Calculated properties

AlN, Ca_Al defect, charge +1, spin 1, about Cs symmetry, nucleus: N with 4 Al at 1.85 to 1.90 Å, 2.82 Å from the atom with the most spin, mean of 2 alike by r2SCAN on HSE06 geometries (remark: in a test radical the isotropic part was over 25% off the all-electron value) -> isotropic hyperfine parameter A_iso of ¹⁴N 2.08 MHz, nitrogen-14 anisotropic hyperfine parameter (A∥ − a)/2 1.78 MHz
clean Ta-terminated θ-TaN(0001), ordered monolayer of the carboxylic acid C13H26O2 (R-COOH → RCOO* + ½ H2, R = dodecyl), areal density 3.84 nm⁻², 2-molecule supercell by BEEF-vdW on rev-vdW-DF2 geometries (remark: not checked against measurements; the uncoated surface has a lower, rebuilt form; a carboxylate has bent over, and binds through its carbon too) -> monolayer formation energy per molecule from the uncoated substrate and the vapor (negative values favorable) -3.43 eV
monoclinic P21/c Hf0.25Zr0.75O2 doped with 6.25% Ti on the cation sites, no applied stress, one SQS realization with cell contents Zr23Hf7Ti2O64 by r2SCAN+rVV10 -> effective coordination number around Ti 5.7, average bond length l_av of Ti 2.010 Å, effective coordination number around Zr 6.7, average bond length l_av of Zr 2.138 Å, effective coordination number around Hf 6.8, average bond length l_av of Hf 2.128 Å
Ti4 cluster adsorbed on monolayer MoS2, minimum-energy configuration found, non-reacted with the surface by DFT (PBEsol) (remark: the same calculation in r2SCAN+rVV10 missed its lab check; the intact adatom is only metastable; rests on an intact structure that is metastable against reacting with the surface) -> energy released per atom when isolated adatoms aggregate into the cluster (positive if exothermic) 1.23 eV, ΔE for detaching one adatom to infinite separation on the surface 0.77 eV
ZrC (No. 225), W impurity, Δμ_i ≤ 0 and vacancy E_f ≥ 0 as the only bounds on the rich limits, no limits from other compounds by RPBE on r2SCAN geometries (remark: the same calculation in r2SCAN missed its lab check; this route is in doubt) -> activation energy for Zr-vacancy-mediated diffusion at equilibrium under Zr-rich conditions, referenced to the most stable site 11.53 eV, activation energy for Zr-vacancy-mediated diffusion at equilibrium under C-rich conditions, referenced to the most stable site 10.65 eV
Mo2C (No. 60), vacancy-mediated migration of calcium, replacing molybdenum, paired with a molybdenum vacancy, axes a < c < b, rich limits from the pure elements or spontaneous vacancy formation, competing compounds not considered by r2SCAN meta-GGA (remark: this method missed its lab check; diffusion in real samples may be far faster) -> activation energy for diffusion including vacancy formation in the molybdenum-rich limit 4.89 eV, activation energy for diffusion including vacancy formation in the carbon-rich limit 4.64 eV
near-interface C dangling bond with three Si back-bonds at SiO2 on both polar faces of 4H-SiC, in model 3, 0.7 Å into the 4H-SiC from interface 2, the C face, (000-1), of 4H-SiC against SiO2, total charge +1, reaction: C-H → bare C + H in a nearby bond by HISS (remark: one path at one site in one model; the bonds that change differ from those named; the products have a lower arrangement; the same calculation in HSE06 missed its lab check) -> energy of the final state relative to the neutral passivated site alone and a hole at the valence edge of 4H-SiC 2.24 eV
freestanding (101)-oriented tetragonal Hf0.5Zr0.5O2 (P42/nmc) thin film with a thickness of 6 cation layers, indexed on a 3.6 × 3.6 × 5.2 Å cell, Hf and Zr in alternate planes, bare, doped with 1 La for Hf and 1 F for O per 45 Å² cell, dopants in the second cation layer by r2SCAN+rVV10 (remark: not checked against measurements; includes a move of the F to the surface) -> mean doping-induced bond-vector change in cation layer 1 from the dopant-side face 0.45 Å, mean doping-induced bond-vector change in cation layer 2 from the dopant-side face 0.40 Å, mean doping-induced bond-vector change in cation layer 3 from the dopant-side face 0.13 Å, mean doping-induced bond-vector change in cation layer 4 from the dopant-side face 0.06 Å, mean doping-induced bond-vector change in cation layer 5 from the dopant-side face 0.03 Å, mean doping-induced bond-vector change in cation layer 6 from the dopant-side face 0.03 Å
SiHCl(CH3)2 + HCl → SiHCl2CH3 + CH4 (gas-phase protonolysis) by PW6B95-D3(BJ)//ωB97X-D3(BJ) (remark: the same calculation in ωB97M-V missed its lab check on activation energies) -> H(TS) − H(separated reactants) at 298 K on the singlet (S = 0) surface 145.5 kJ mol⁻¹
Pca2₁ Hf0.5Zr0.5O2 with 3.12% Be on cation sites, compensated by vacancies on 1.56% of O sites, film orientation (111), biaxial strain +2%, one Zr16Hf15BeO63 SQS, switching path: uniform, polar ↔ spacer layer swap by r2SCAN meta-GGA (remark: not checked against measurements) -> energy offset of the reversed-polarization state from the starting state, without dopant migration -0.1 meV per formula unit, ferroelectric polarization P_s along c, half of the total reversal 2P_s 39.4 μC/cm2
SnH2(CH3)2 + H2 → SnH3(CH3) + CH4 (gas-phase protonolysis) by ωB97X-D3(BJ) -> ΔS_rxn at 298 K and 1 bar 10.0 J/(mol K), zero-point energy difference (products minus reactants) 13.6 kJ mol⁻¹
(-111) facet of monoclinic HfO2 hydroxylated to 2.3 terminal and 2.3 bridging OH sites per nm², band of the antisymmetric Hf-O stretch of O bonded to three Hf and Mo (mixed with the Mo-O stretch of O bonded to three Hf and Mo; the highest in wavenumber of 3 such; one mode per cell) at the reacting site after the step O-MoF5* + H2O → O-MoF4(OH)* + HF (earlier: MoF6 binds at O-H and loses F as HF), 1.3 nm² per periodic cell by DFT (PBEsol) (remark: such values missed their lab check in r2SCAN+rVV10; other bonds also changed, which the equation doesn't show; the product may have lower forms; less sure, as it couples to atoms that were held) -> ν̃_harm 556 1/cm
amorphous In-Ga-Zn oxide (In:Ga:Zn = 1:1:2), Ga atom (bonded to 4 O at 1.81 to 1.86 Å), defect-free, quenched sample 7 by r2SCAN meta-GGA (remark: such values missed their lab check; a learned potential made the glass) -> NQCC C_Q for Ga-71 9.7 MHz, EFG asymmetry parameter η 0.88
dissociation step Ru(PF3)5(ad) → Ru(PF3)4(ad) + PF3(ad) on Ru(0001) precovered with 1.9 × 10¹⁴ PF3/cm², slab cell with a surface area of 1.59 nm² by rev-vdW-DF2 (remark: the saddle is mainly another motion than the bond's breaking; further bonds break past the saddle) -> d_TS(Ru-P), breaking bond 2.32 Å, magnitude of the imaginary vibrational wavenumber at the saddle point, slab kept rigid 52 1/cm, q_Bader(ads) at the TS 0.02 e, ZPE correction to E_a,fwd 0.00 eV
bulk AlSb (F-43m) in which Si substitutes for 6.25% of the Sb (N_Si = 1.1×10²¹ cm⁻³), periodic dopant array, charge state q = 0, cell fixed to the undoped r2SCAN+rVV10 lattice, no SOC by HSE06 on r2SCAN geometries (remark: this method missed its lab check) -> m_opt (pristine host, rigid-band model, equal hole density) 0.437 m₀, rigid-band unscreened plasma energy of the pristine host at equal hole density 1.84 eV
aqueous cleavage of the Sn-O bond of Sn(OH)3-OIn(OH)2(H2O) (a cluster model of an oxide of In, Ga, Zn or Sn, such as IGZO or ITO) by F⁻, 3 additional explicit water molecules, 1 M etchant, pathway in which the metal first binds the incoming group by LC-ωPBE-D3(BJ)/SMD//B3LYP-D4 (remark: this method missed its lab check; the metal has fewer neighbors than in many solids, so may react far more easily than its film; the metal may hold too few waters; ωB97M-V's barriers on metals are below measured ones; forms with a further bridge, which can be much lower, were left out) -> Gibbs energy of activation at 25 °C taken as the largest increase from the reactants or any preceding minimum 53.6 kJ mol⁻¹, per-bond log10 TST rate (rate in s⁻¹) for 1 M etchant at T = 25 °C 3.4